Crystal; Symmetry; System; Method; Theoretical energy band gap [eV]; experiment
LuCsS2O8; P-3m1; -; EV93; 5.9; -
CuNa2RbO2; I4/mmm; -; AM05; 1.6; -
Mg3Sr5Ge4; P-43m; -; GGA-PBEsol; 0.5; -
HfBaAs2O8; C2/m; -; GW (G0W0@HSE06); 7.3; -
Al2GaNP2; Imm2; -; r2SCAN0; 2.3; -
CuNa5Sb2; R-3m; -; HSE; 0.9; -
Zr2N2O; I4/mmm; (001) in-plane biaxial strain of +1.6%; HSE; 2.5; -
titanium trialuminide (TiAl3); I4/mmm; in the unit cell of CrAl3; HISS; 0.0; unstrained TiAl3 (phase not stated): band gap = 0 eV (metallic, no gap)